(100) ordered In0.4Ga0.6As surface [Imm2, No. 44], t_film = 8.4 Å by PBE -> mean nearest-neighbor separation 2.520 angstrom, vertical distance between the film's topmost and bottommost nuclei 6.987 angstrom, minimum atomic pair distance r_min 2.466 angstrom
Bi3Sb3Se4Te5 [Cm, No. 8], sheet, 2L by PBE+D3(BJ) -> mean nearest-neighbor separation 2.958 angstrom, out-of-plane distance between the outermost atoms 17.18 angstrom, average layer spacing d_avg 9.901 angstrom
(110) zinc-blende CdS surface [F-43m, No. 216], t_film = 6.2 Å by r2SCAN -> mean nearest-neighbor separation 2.490 angstrom, vertical distance between the film's topmost and bottommost nuclei 4.417 angstrom, minimum atomic pair distance r_min 2.465 angstrom
NbVC [P3m1], (11-20) surface, 4.5 Å film by PBEsol -> mean nearest-neighbor separation 2.006 angstrom, vertical distance between the film's topmost and bottommost nuclei 2.932 angstrom, minimum atomic pair distance r_min 1.951 angstrom
(100) C5Ta4W surface [I4/m, No. 87], t_film = 7.1 Å by PBE -> mean nearest-neighbor separation 2.093 angstrom, vertical distance between the film's topmost and bottommost nuclei 6.413 angstrom, minimum atomic pair distance r_min 2.021 angstrom
(010) Si4VW surface [Cmmm, No. 65], t_film = 11.7 Å by r2SCAN -> mean nearest-neighbor separation 2.515 angstrom, vertical distance between the film's topmost and bottommost nuclei 10.16 angstrom, minimum atomic pair distance r_min 2.471 angstrom
(10-10) AlIn5N6 surface [P31m, No. 157], t_film = 5.3 Å by PBE -> mean nearest-neighbor separation 2.030 angstrom, vertical distance between the film's topmost and bottommost nuclei 3.727 angstrom, minimum atomic pair distance r_min 1.928 angstrom
(110) cubic BN surface, t_film = 5.1 Å by PBEsol -> mean nearest-neighbor separation 1.482 angstrom, vertical distance between the film's topmost and bottommost nuclei 3.806 angstrom, minimum atomic pair distance r_min 1.455 angstrom
(100) Al4Ba surface [I4/mmm, No. 139], t_film = 6.9 Å by PBE -> mean nearest-neighbor separation 2.879 angstrom, vertical distance between the film's topmost and bottommost nuclei 4.877 angstrom, minimum atomic pair distance r_min 2.691 angstrom
WMoN2 [Imm2], (100) surface, 7.2 Å film by PBE -> mean nearest-neighbor separation 2.124 angstrom, vertical distance between the film's topmost and bottommost nuclei 5.608 angstrom, minimum atomic pair distance r_min 2.067 angstrom
(110) ordered KBr0.5I0.5 surface [P4/mmm, No. 123], t_film = 14.8 Å by PBE -> mean nearest-neighbor separation 3.509 angstrom, vertical distance between the film's topmost and bottommost nuclei 12.48 angstrom, minimum atomic pair distance r_min 3.375 angstrom
(010) Al4TaTi surface [Amm2, No. 38], t_film = 3.9 Å by PBEsol -> mean nearest-neighbor separation 2.731 angstrom, vertical distance between the film's topmost and bottommost nuclei 2.091 angstrom, minimum atomic pair distance r_min 2.637 angstrom
(100) AgAl3Cu2O6 surface [C2/m, No. 12], t_film = 12.9 Å by PBEsol -> mean nearest-neighbor separation 1.845 angstrom, vertical distance between the film's topmost and bottommost nuclei 12.40 angstrom, minimum atomic pair distance r_min 1.690 angstrom
alpha-GeTe [R3m], (11-20) surface, 8.3 Å film by PBEsol -> mean nearest-neighbor separation 2.775 angstrom, vertical distance between the film's topmost and bottommost nuclei 6.464 angstrom, minimum atomic pair distance r_min 2.774 angstrom
MoSeS, sheet by LDA -> mean nearest-neighbor separation 2.414 angstrom, out-of-plane distance between the outermost atoms 3.406 angstrom, unit-cell edge length a 3.177 angstrom, b-axis lattice constant 5.491 angstrom, average distance from S to its 3 nearest neighbors 2.372 angstrom, average distance from Se to its 3 nearest neighbors 2.502 angstrom
WGeSi [Cm], (010) surface, 4.6 Å film by PBEsol -> mean nearest-neighbor separation 2.528 angstrom, vertical distance between the film's topmost and bottommost nuclei 3.157 angstrom, minimum atomic pair distance r_min 2.384 angstrom
(100) CuO2Sn surface [P4/nmm, No. 129], t_film = 5.7 Å by PBEsol -> mean nearest-neighbor separation 2.024 angstrom, vertical distance between the film's topmost and bottommost nuclei 3.973 angstrom, minimum atomic pair distance r_min 1.872 angstrom
Ge2IN [Pmn21, No. 31], sheet, 2L by rev-vdW-DF2 -> mean nearest-neighbor separation 2.189 angstrom, out-of-plane distance between the outermost atoms 16.53 angstrom, average layer spacing d_avg 9.640 angstrom
(110) ordered Sn0.5Ge0.5Te surface [P4/mmm, No. 123], t_film = 6.1 Å by PBEsol -> mean nearest-neighbor separation 2.779 angstrom, vertical distance between the film's topmost and bottommost nuclei 3.229 angstrom, minimum atomic pair distance r_min 2.677 angstrom
(100) α-cristobalite-like CO2 surface, t_film = 4.1 Å by PBE -> mean nearest-neighbor separation 1.246 angstrom, vertical distance between the film's topmost and bottommost nuclei 5.202 angstrom, minimum atomic pair distance r_min 1.188 angstrom
(11-20) ordered W0.5Mo0.5B2 surface [R3m, No. 160], t_film = 7.5 Å by PBEsol -> mean nearest-neighbor separation 1.895 angstrom, vertical distance between the film's topmost and bottommost nuclei 6.165 angstrom, minimum atomic pair distance r_min 1.664 angstrom
(10-10) Al4Li5 surface [P-3m1, No. 164], t_film = 7.7 Å by PBEsol -> mean nearest-neighbor separation 2.685 angstrom, vertical distance between the film's topmost and bottommost nuclei 6.463 angstrom, minimum atomic pair distance r_min 2.653 angstrom
Cu2Al3 [P-3m1], (10-10) surface, 14.4 Å film by PBE -> mean nearest-neighbor separation 2.481 angstrom, vertical distance between the film's topmost and bottommost nuclei 13.33 angstrom, minimum atomic pair distance r_min 2.463 angstrom
HfO2, (100) film, about 7 Å thick, with Se for the outermost O by PBEsol -> mean nearest-neighbor separation 2.169 angstrom, out-of-plane distance between the outermost atoms 7.816 angstrom, d_NN between a substituted site and the rest of the film 2.649 angstrom
LiBeAs [P4/nmm], (001) surface, 12.1 Å film by LDA -> mean nearest-neighbor separation 2.413 angstrom, vertical distance between the film's topmost and bottommost nuclei 10.03 angstrom, minimum atomic pair distance r_min 2.298 angstrom
(11-20) CuPt-ordered In0.5Al0.5P surface [R3m, No. 160], t_film = 4.0 Å by PBEsol -> mean nearest-neighbor separation 2.351 angstrom, vertical distance between the film's topmost and bottommost nuclei 2.634 angstrom, minimum atomic pair distance r_min 2.298 angstrom
(100) Co2InSb surface [C2/m, No. 12], t_film = 12.1 Å by PBEsol -> mean nearest-neighbor separation 2.502 angstrom, vertical distance between the film's topmost and bottommost nuclei 10.50 angstrom, minimum atomic pair distance r_min 2.451 angstrom
(10-10) L11 CoPt surface, t_film = 3.8 Å by PBEsol -> mean nearest-neighbor separation 2.473 angstrom, vertical distance between the film's topmost and bottommost nuclei 2.903 angstrom, minimum atomic pair distance r_min 2.336 angstrom
(100) AsCaFe2P surface [I4mm, No. 107], t_film = 5.9 Å by PBE (remark: doubtful) -> mean nearest-neighbor separation 2.356 angstrom, vertical distance between the film's topmost and bottommost nuclei 4.167 angstrom, minimum atomic pair distance r_min 2.108 angstrom
(11-20) N2SiZn surface [P3m1, No. 156], t_film = 9.2 Å by PBE -> mean nearest-neighbor separation 1.774 angstrom, vertical distance between the film's topmost and bottommost nuclei 8.355 angstrom, minimum atomic pair distance r_min 1.643 angstrom
BiSb3Se2Te4 [Cm, No. 8], sheet, 1L nanosheet by PBE+D3(BJ) -> mean nearest-neighbor separation 2.981 angstrom, out-of-plane distance between the outermost atoms 7.152 angstrom, unit-cell edge length a 4.189 angstrom, b-axis lattice constant 7.265 angstrom
(010) ordered CGe0.5Si2.5 surface [Cm, No. 8], t_film = 3.5 Å by PBE -> mean nearest-neighbor separation 1.902 angstrom, vertical distance between the film's topmost and bottommost nuclei 2.512 angstrom, minimum atomic pair distance r_min 1.518 angstrom